Computed values

DFT (PBE) run on RuCuAl4 (R-3m), (11-20) surface, 4.1 Å film (remark: doubtful: it includes the strain energy of another functional's geometry) finished: surface energy = 1.37 J/m²
HSE06@PBE run on Al3As2Sb (1 0 0) (Imm2), 4.1 Å thick film finished: calculated smallest direct gap = 2.542 eV
rVV10 run on ScBiSb2Te6 (Cm) finished: volume = 34.0 Å³ per atom
DFT (PBE) run on YScInN3 (yttrium scandium indium nitride) (I4mm), (1 1 0) slab, 4.7 Å thick film finished: ionization energy = 3.59 eV
r2SCAN+rVV10 run on Zr4S2Se3Te3 (P3m1), neutral V_{Zr} center (site 1 of 4), simulation box of 48 atoms finished: calculated gap between filled and empty levels = 0.069 eV
PET-OMat-S+D3(BJ) (machine-learned potential) run on wurtzite gallium phosphide (P63mc), neutral P_{Ga} center, biaxially strained by -1.5% in the (0001) plane, supercell of 36 atoms, phosphorus-rich finished: formation energy = 1.71 eV
DFT (PBEsol) run on KNa2TaNb2O9 (Pm) finished: electron effective mass = 0.43 electron masses
HSEsol run on cubic lithium antimonide (1 1 0), 4.6 Å thick film finished: ionization energy = 3.81 eV; vs measured: Li3Sb (α, Na3As type, P63/mmc): ionisation energy 3.9 eV (photoemissive threshold)